Crystal & Space group & Case & Theory & Remark & Formation energy [eV per atom] \\
\hline
PtZr$_4$Si$_4$ & No. 12 & - & AM05 & doubtful: it includes the strain energy of another functional's geometry & -1.10 \\
Hg$_4$BeSe$_3$Te$_2$ & No. 44 & - & SevenNet-l3i5 (machine-learned potential) & - & -0.23 \\
VNb2Mo4 & R3m & - & DFT (PBEsol) & - & 0.31 \\
Co$_4$RuFeSc$_2$C$_2$ & No. 139 & - & DFT (r2SCAN) & - & -0.23 \\
InZn$_2$Ba$_2$ & No. 15 & - & PET-OMAD-S (machine-learned potential) & - & -0.26 \\
COS & No. 160 & - & WC & doubtful: it includes the strain energy of another functional's geometry & -0.47 \\
ordered Hg$_{0.5}$Zn$_{0.5}$Se$_{0.25}$Te$_{0.75}$ & No. 115 & - & MACE-MPA-0 (machine-learned potential) & - & -0.36 \\
AlIrO$_4$ & No. 47 & Pmmm-ordered, unlike-pair fraction 50% & DFT (r2SCAN) & - & -1.82 \\
ordered Pb$_3$Si$_{0.5}$Ge$_{0.5}$O & No. 123 & - & BEEF-vdW & - & -0.14 \\
ordered Sb$_2$S$_{0.5}$Se$_{2.5}$ & No. 12 & - & hybrid DFT (HSE06) & doubtful: it includes the strain energy of another functional's geometry & -0.18 \\
ordered SrSb$_{1.5}$As$_{0.5}$P & No. 1 & - & PET-OMat-S (machine-learned potential) & - & -0.45 \\
PtHf$_2$S$_6$ & No. 148 & - & SCAN & doubtful: it includes the strain energy of another functional's geometry & -1.30 \\